First-principles data

CH3CH2OH* → CH3CH2O* + H* on Ir(111) with 1.9 hfac ligands per nm² preadsorbed, 1.61 nm² cell, hfac: hexafluoroacetylacetonate by RPBE//rev-vdW-DF2 => E_a of the reverse step, with the products adsorbed apart as the reference 0.32 eV
dissociation of adsorbed Si2H6 into adsorbed SiH3SiH2 and H on the Ni-covered, Si-terminated NiSi2(111) surface (15.6 Ni nm⁻²), 1.15 nm² cell by r2SCAN+rVV10//rev-vdW-DF2 (remark: the same calculation in rev-vdW-DF2 missed its lab check on clean surfaces' barriers; the surface itself rearranges) => E_a of the reverse step, with the products adsorbed apart as the reference 0.24 eV, E_TS − E(gas-phase reactant) -2.84 eV
Br loss from SiBr4* to give SiBr3* and Br* on the Si-terminated (110) facet of Mo3Si already carrying 11.8 Si adatoms per nm², 1.35 nm² cell by rev-vdW-DF2 (remark: this method missed its lab check on clean surfaces' barriers; the surface itself rearranges; the saddle is mainly another motion than the bond's breaking) => E_a of the reverse step, with the products adsorbed apart as the reference 1.52 eV
decomposition of SiH3CH3* to CH3* + SiH3* on C54-structured TiSi2(111) with Si termination and a precoverage of 1.7 C6H6/nm², 1.82 nm² cell by r2SCAN+rVV10//rev-vdW-DF2 (remark: the same calculation in rev-vdW-DF2 missed its lab check on clean surfaces' barriers) => E_a of the reverse step, with the products adsorbed apart as the reference 0.78 eV, E_TS − E(gas-phase reactant) 0.36 eV
H2* + F* → HF* + H* over Ru(0001) at an F precoverage of 11.8 per nm², 1.02 nm² cell by r2SCAN+rVV10//rev-vdW-DF2 (remark: the same calculation in rev-vdW-DF2 missed its lab check on clean surfaces' barriers; an adsorbed state may be short-lived) => E_a of the reverse step, with the products adsorbed apart as the reference 1.58 eV
reaction AlH(CH3)2* → AlH(CH3)* + CH3* on Al/Sc-terminated Al3Sc(111) precovered with 2.5 (MeCp) per nm², 2.03 nm² cell by rev-vdW-DF2 (remark: this method missed its lab check on clean surfaces' barriers; the surface itself rearranges; may include a further rebuilding of the surface) => E_a of the reverse step, with the products adsorbed apart as the reference 0.68 eV, E_TS − E(gas-phase reactant) -0.67 eV
the reaction Si3H8* → SiH3SiH2SiH2* + H* on Si-terminated tetragonal WSi2(112) precovered with 9.6 Si per nm², 1.24 nm² cell by optB88-vdW//rev-vdW-DF2 (remark: the same calculation in rev-vdW-DF2 missed its lab check on clean surfaces' barriers; the surface itself rearranges) => E_a of the reverse step, with the products adsorbed apart as the reference 1.20 eV
cleavage of adsorbed SiH3CH3 to adsorbed SiH2CH3 plus adsorbed H on Ni/Si-terminated NiSi(111) precovered to 1.9 dmap per nm², 1.54 nm² cell, dmap: 1-dimethylamino-2-propoxide by r2SCAN+rVV10//rev-vdW-DF2 (remark: the same calculation in rev-vdW-DF2 missed its lab check on clean surfaces' barriers; the layer rearranges into a lower form than its reference; the layer has a lower arrangement that the search missed; the saddle has no imaginary mode on a rigid slab; the barrier may be too low, as DFT didn't follow the whole path; the top lies below the separated reactants or products) => E_a of the reverse step, with the products adsorbed apart as the reference 1.32 eV
dissociation of adsorbed SiH4 into adsorbed SiH3 and H on N(CH3)2-precovered Mo(110) (2.7 N(CH3)2 per nm²), 1.12 nm² cell by r2SCAN+rVV10//rev-vdW-DF2 (remark: the same calculation in rev-vdW-DF2 missed its lab check on clean surfaces' barriers) => E_a of the reverse step, with the products adsorbed apart as the reference 0.49 eV, E_TS − E(gas-phase reactant) -2.86 eV
SiH3SiHSiH3–H bond-breaking step Si3H8* → SiH3SiHSiH3* + H* on Si-terminated TaSi2(10-12) with 7.9 CH3 nm⁻² preadsorbed, 1.53 nm² cell by RPBE//rev-vdW-DF2 (remark: the surface itself rearranges; the layer rearranges into a higher form than its reference, and a lower one may exist; an adsorbed state may be short-lived; the layer has a lower arrangement that the search missed; the saddle has no imaginary mode on a rigid slab; counts from the reactant's rearranged layer; the top may be too high, as its layer is in a higher form than the reactant's; the saddle is mainly another motion than the bond's breaking; further bonds break past the saddle) => E_a of the reverse step, with the products adsorbed apart as the reference 2.10 eV
reaction RhF5* → RhF4* + F* on Si-terminated MnP-type RhSi(011) (axes b < a < c) precovered with 7.6 F per nm², 1.58 nm² cell by RPBE//rev-vdW-DF2 (remark: the surface itself rearranges; an adsorbed state may be short-lived; the layer rearranges into a higher form than its reference, and a lower one may exist; the search may have missed a lower arrangement of the layer) => E_a of the reverse step, with the products adsorbed apart as the reference 3.34 eV